{"formula": "ZB indium(III) phosphide", "case": "vacancy on the P sublattice, +3 charge state, excluding phonon scattering by free carriers", "xc": "r²SCAN + T-matrix and Boltzmann transport", "remark": "this method missed its lab check on dopants that give free carriers; the defect's scattering is probably a little low; a lower structure may have been missed; this charge state may not be the stable one", "defect density required to reduce the lattice thermal conductivity by 10% at 300 K [cm⁻³]": 5.2e+17, "defect density required to reduce the lattice thermal conductivity by 50% at 300 K [cm⁻³]": 1.2e+19}
{"formula": "indium gallium zinc oxide", "sg": "R3m, no. 160", "case": "phosphorus-on-indium substitution, ordered structure, charge state +2, phonon-carrier scattering neglected, directionally averaged", "xc": "r²SCAN + T-matrix and Boltzmann transport", "remark": "this method missed its lab check on dopants that give free carriers; the defect's scattering is probably a little low; the real, disordered material conducts heat much less well", "defect density required to reduce the lattice thermal conductivity by 10% at 300 K [cm⁻³]": 4.1e+19, "defect density required to reduce the lattice thermal conductivity by 50% at 300 K [cm⁻³]": 7.8e+20}
{"formula": "diamond-cubic germanium", "case": "nickel interstitial, electrically neutral", "xc": "HSE06 (partly with r²SCAN force constants) + T-matrix and Boltzmann transport", "remark": "the same calculation in r2SCAN missed its lab check; rough, as an atom is too loosely held to be harmonic", "defect density required to reduce the lattice thermal conductivity by 10% at 300 K [cm⁻³]": 1.8e+19, "defect density required to reduce the lattice thermal conductivity by 50% at 300 K [cm⁻³]": 3.8e+20}
{"formula": "alpha-aluminum oxide", "sg": "R-3c, no. 167", "case": "tungsten-on-aluminum substitution, neutral defect with 3 unpaired electrons, directionally averaged", "xc": "PBEsol (partly with r²SCAN force constants) + T-matrix and Boltzmann transport", "remark": "the same calculation in r2SCAN missed its lab check; leaves out scattering by the defect's spin or reorientation; may not be converged in the phonon mesh", "defect density required to reduce the lattice thermal conductivity by 10% at 300 K [cm⁻³]": 1.3e+19, "defect density required to reduce the lattice thermal conductivity by 50% at 300 K [cm⁻³]": 2.5e+20}
{"formula": "boron nitride", "sg": "F-43m, no. 216", "case": "carbon-on-nitrogen substitution, -1 charge state, excluding phonon scattering by free carriers", "xc": "r²SCAN + T-matrix and Boltzmann transport", "remark": "this method missed its lab check on dopants that give free carriers; the defect's scattering is probably a little low", "defect density required to reduce the lattice thermal conductivity by 10% at 300 K [cm⁻³]": 6.5e+20}
{"formula": "3C-SiC", "sg": "F-43m", "case": "Be on C's site, charge +4, Be relaxed off the site, like an interstitial beside a vacancy, no free-carrier scattering", "xc": "HSE06 (partly with r²SCAN force constants) + T-matrix and Boltzmann transport", "remark": "the same calculation in r2SCAN missed its lab check on dopants that give free carriers; the defect's scattering is probably a little low; may not be converged in the phonon mesh; from a small supercell, whose images affect the defect strongly", "defect density required to reduce the lattice thermal conductivity by 10% at 300 K [cm⁻³]": 3.3e+18, "defect density required to reduce the lattice thermal conductivity by 50% at 300 K [cm⁻³]": 6.2e+19}
{"formula": "zincblende indium(III) arsenide", "sg": "F-43m, no. 216", "case": "yttrium-on-indium substitution, electrically neutral", "xc": "HSE06 (partly with r²SCAN force constants) + T-matrix and Boltzmann transport", "remark": "the same calculation in r2SCAN missed its lab check", "defect density required to reduce the lattice thermal conductivity by 10% at 300 K [cm⁻³]": 7.2e+18, "defect density required to reduce the lattice thermal conductivity by 50% at 300 K [cm⁻³]": 1.4e+20}
{"formula": "zincblende Ge₀.₅Si₀.₅", "sg": "F-43m, no. 216", "case": "tantalum-on-silicon substitution, ordered supercell, defect charge +1, Ta displaced from the lattice site, akin to a vacancy–interstitial complex, excluding scattering by free carriers", "xc": "r²SCAN + T-matrix and Boltzmann transport", "remark": "this method missed its lab check on dopants that give free carriers; the real, disordered material conducts heat much less well", "defect density required to reduce the lattice thermal conductivity by 10% at 300 K [cm⁻³]": 8.8e+17, "defect density required to reduce the lattice thermal conductivity by 50% at 300 K [cm⁻³]": 1.4e+19}
{"formula": "c-boron arsenide", "case": "zinc interstitial, +2 charge state, excluding phonon scattering by free carriers", "xc": "r²SCAN + T-matrix and Boltzmann transport", "remark": "this method missed its lab check on dopants that give free carriers", "defect density required to reduce the lattice thermal conductivity by 10% at 300 K [cm⁻³]": 3.6e+17, "defect density required to reduce the lattice thermal conductivity by 50% at 300 K [cm⁻³]": 3.9e+18}
{"formula": "c-silicon", "case": "platinum interstitial, electrically neutral", "xc": "PBEsol (partly with r²SCAN force constants) + T-matrix and Boltzmann transport", "remark": "the same calculation in r2SCAN missed its lab check; from a small supercell, whose images affect the defect strongly; rough, as an atom is too loosely held to be harmonic; rough, as it relaxed to another structure than r2SCAN's; that move may be an artifact of one k-point; rough, as its distortion may be an artifact of one k-point", "defect density required to reduce the lattice thermal conductivity by 10% at 300 K [cm⁻³]": 1.1e+18, "defect density required to reduce the lattice thermal conductivity by 50% at 300 K [cm⁻³]": 2.4e+19}
{"formula": "monoclinic gallium(III) oxide", "case": "antimony-on-gallium substitution, octahedral Ga position, charge q = 0, isotropic average", "xc": "HSE06 (partly with r²SCAN force constants) + T-matrix and Boltzmann transport", "remark": "the same calculation in r2SCAN missed its lab check", "defect density required to reduce the lattice thermal conductivity by 10% at 300 K [cm⁻³]": 2.9e+19, "defect density required to reduce the lattice thermal conductivity by 50% at 300 K [cm⁻³]": 5.8e+20}
{"formula": "2H-aluminum nitride", "case": "tantalum-on-aluminum substitution, charge state +2, free-carrier scattering neglected, directionally averaged", "xc": "PBEsol (partly with r²SCAN force constants) + T-matrix and Boltzmann transport", "remark": "the same calculation in r2SCAN missed its lab check on dopants that give free carriers; the defect's scattering is probably a little low", "defect density required to reduce the lattice thermal conductivity by 10% at 300 K [cm⁻³]": 1.5e+18, "defect density required to reduce the lattice thermal conductivity by 50% at 300 K [cm⁻³]": 3.2e+19}
{"formula": "c-boron phosphide", "case": "fluorine-on-phosphorus substitution, charge q = 0, with off-site relaxation of F", "xc": "r²SCAN + T-matrix and Boltzmann transport", "remark": "this method missed its lab check", "defect density required to reduce the lattice thermal conductivity by 10% at 300 K [cm⁻³]": 1.6e+18, "defect density required to reduce the lattice thermal conductivity by 50% at 300 K [cm⁻³]": 2.8e+19}
{"formula": "bixbyite In2O3", "sg": "Ia-3", "case": "P on In's site, C2-symmetric In site, charge +2, no free-carrier scattering", "xc": "r²SCAN + T-matrix and Boltzmann transport", "remark": "this method missed its lab check on dopants that give free carriers; the defect's scattering is probably a little low", "defect density required to reduce the lattice thermal conductivity by 10% at 300 K [cm⁻³]": 1.2e+19, "defect density required to reduce the lattice thermal conductivity by 50% at 300 K [cm⁻³]": 2.1e+20}
{"formula": "monoclinic hafnia", "sg": "P2₁/c, no. 14", "case": "hydrogen interstitial, charge state +1, free-carrier scattering neglected, directionally averaged", "xc": "HSE06 (partly with r²SCAN force constants) + T-matrix and Boltzmann transport", "remark": "the same calculation in r2SCAN missed its lab check on dopants that give free carriers; the defect's scattering is probably a little low; the host's anharmonic force constants fit less well than usual", "defect density required to reduce the lattice thermal conductivity by 10% at 300 K [cm⁻³]": 2.5e+20}
{"formula": "cubic aluminum antimonide", "case": "tin-on-antimony substitution, -1 charge state, excluding phonon scattering by free carriers", "xc": "HSE06 (partly with r²SCAN force constants) + T-matrix and Boltzmann transport", "remark": "the same calculation in r2SCAN missed its lab check on dopants that give free carriers; the defect's scattering is probably a little low; the change in the bonds probably reaches beyond the atoms calculated", "defect density required to reduce the lattice thermal conductivity by 10% at 300 K [cm⁻³]": 4.3e+19, "defect density required to reduce the lattice thermal conductivity by 50% at 300 K [cm⁻³]": 8.8e+20}